Calculated properties

Formula	Symmetry	Theory	Result
Mg6MnCrO8	P4/mmm	r²SCAN+U	intraband plasma frequency 1.74 eV; v$_{F}$,rms 4.89 ×10⁵ m/s; ρ$_{0λ}$ product 81.9 ×10⁻¹⁶ Ω m²; ħω_p,min 0.58 eV; Drude plasma energy (maximum over directions) 2.09 eV; ρλ along the most favorable axis 56.6 ×10⁻¹⁶ Ω m²
LuNi$_{4}$P$_{2}$ (lutetium nickel phosphide)	P4$_{2}$/mnm	r²SCAN	intraband plasma frequency 2.74 eV; v$_{F}$,rms 2.33 ×10⁵ m/s; ρ$_{0λ}$ product 17.1 ×10⁻¹⁶ Ω m²; ħω_p,min 2.50 eV; Drude plasma energy (maximum over directions) 3.17 eV; ρλ along the most favorable axis 13.0 ×10⁻¹⁶ Ω m²
YHfPt intermetallic	Pnma	r²SCAN	intraband plasma frequency 2.44 eV; v$_{F}$,rms 2.77 ×10⁵ m/s; ρ$_{0λ}$ product 25.9 ×10⁻¹⁶ Ω m²; ħω_p,min 2.33 eV; Drude plasma energy (maximum over directions) 2.54 eV; ρλ along the most favorable axis 23.6 ×10⁻¹⁶ Ω m²
CuInSn	F-43m	r²SCAN	intraband plasma frequency 7.72 eV; v$_{F}$,rms 11.7 ×10⁵ m/s; ρ$_{0λ}$ product 10.2 ×10⁻¹⁶ Ω m²